Simulation summary

compound, case, method, C–H–Si bond angle [°]
4H-carborundum, "Si-site Ge neighboring a H interstitial defect, 4H polytype, charge +1, Cs symmetry, atom: the defect's H, with 1 C and 1 Si as neighbours", DFT-r2SCAN, 87